| Formula | Symmetry | Functional | Remark | E_mix (ref. Cs2InCrCl6 and Cs2InCrI6, both Fm-3m) [meV atom⁻¹] |
|---|---|---|---|---|
| orthorhombic Cs2InCrI3Cl3 | Fmm2 | optPBE-vdW | doubtful: it includes the strain energy of another functional's geometry | 20.10 |